Simulation summary

Crystal	Space group	System	Theory	Remark	Result
LaNbPO (100) surface	P4/nmm	8.0 Å thick layer	HISS	-	calculated band gap 0.00 eV
YIr2GaSi (100) surface	P4/nmm	4.1 Å thick layer	HSE06	doubtful: it includes the strain energy of another functional's geometry	surface energy 1.73 J/m2
BaSrMg2Bi4	I4mm	-	r²SCAN	-	lowest optical phonon at the zone centre (negative if imaginary) -87.98 cm⁻¹
Cr3MoFe16Rh4	P-43m	-	MACE-MPA-0 (machine-learned potential)	-	transverse speed of sound in a polycrystal 3.434 km/s; elastic Debye temperature 494.5 K
ordered Cd0.8Hg0.2Se	R3m	-	PBEsol	-	formation energy -0.49 eV/atom
Pt2PdIn4	-	slab cut parallel to the (10-11) plane, thickness ≈ 7 Å, indices referred to the ordered cell, Al substituted for the outermost In	TM	-	work function 4.46 eV
KAgF4	I4/mcm	Cd on the Ag site, sublattice concentration 1/4	DD-RSH-CAM	doubtful	calculated widest gap near the Fermi level 5.233 eV
Ta2WMoC4	P3m1	-	optB88-vdW	-	density of states within about 0.2 eV of the Fermi level 0.411 states/eV per atom
Zn2WCu12	C2/m	-	r²SCAN	-	density 9.793 g/cm³; mean distance to the nearest neighbour 2.516 Å; lattice constant a 4.442 Å; lattice constant b 7.893 Å; lattice constant c 10.47 Å; β of the conventional cell 95.71 °
PdTl2F6 (10-11) surface	P-3m1	10.4 Å thick layer	HSE06	-	electron affinity 4.82 eV
MgPd2 (001) surface	Pnma	4.1 Å thick layer	r²SCAN	-	surface energy 1.48 J/m2
KBa3Nb4O12	P4/mmm	neutral Ba vacancy (site 3 of 3), 40-site supercell, all Δμ = 0 relative to the elemental phases	PET-OMAD-S (machine-learned potential)	-	formation energy 3.31 eV
MgCe2Si2	P4/mbm	Zn on the Mg site, sublattice concentration 1/6	PBEsol	-	lattice constant a 7.172 Å; lattice constant c 4.274 Å; mean distance from the doped site to its 4 nearest neighbours 2.873 Å; change in volume per atom -1.011 %
monoclinic LaTaO4	P21/c	-	PBE0-1/3	-	calculated widest gap near the Fermi level 6.589 eV; calculated gap between filled and empty levels 6.589 eV
K2N2F	C2/m	-	HSE06	-	calculated band gap 0.00 eV
HfV2WN2	P4mm	P substituting for N (next to 4 Hf, 1 V and 1 W), 12.5% P	LDA	-	density of states within about 0.4 eV of the Fermi level 0.582 states/eV per atom
NiCuSb2 (10-10) surface	P-3m1	3.5 Å thick layer	LDA	-	surface energy 0.80 J/m2
NbSnPtS6	P3m1	Ta on the Pt site, sublattice concentration 1/4	optB88-vdW	-	density of states within about 0.4 eV of the Fermi level 0.349 states/eV per atom
PuSe	Fm-3m	-	PBEsol+SOC	-	density of states within about 0.4 eV of the Fermi level 2.448 states/eV per atom; largest spin moment on one atom 4.874 μB; largest orbital moment on one atom, in size 2.166 μB
TiMo2Si6	C222	-	HSE06	-	volume 13.4 Å³/atom
MoPd9Ag2	P4/mmm	Mg on the Ag site, sublattice concentration 1/4	HSE06	-	substitution energy -2.12 eV
Hf4CN	I41md	P on the N site, sublattice concentration 1/6	HSE06	doubtful: it includes the strain energy of another functional's geometry	substitution energy 2.04 eV
Ta5CdS12	P31m	intermediate defect pair	HSE06+D3(BJ)	-	density of states within about 0.4 eV of the Fermi level 0.253 states/eV per atom
La3Ag2Al4	-	slab cut parallel to the (001) plane, thickness ≈ 8 Å, indices referred to the ordered cell, In substituted for the outermost Al	PBEsol	-	density of states within about 0.2 eV of the Fermi level 0.574 states/eV per atom